Computed values

In3Ga3N2P2As2 in P1 by LDA => density of states N(E) averaged over approximately E_F ± 0.4 eV 0.084 states/eV per atom